Calculated properties

interstitial hydrogen near the interface between amorphous Al2O3 and the underlying amorphous InGaZn4O7, d = 1.7 Å from interface 2 into a-InGaZn4O7, bonding: 1 O (q = +1), 2 Zn (q = -1)
functional: HISS
remark: one site in one model; one charge is only metastable; its depth differs with its charge; the same calculation in HSE06 missed its lab check
ε(+1/0) − E_VBM, a-InGaZn4O7: 5.97 eV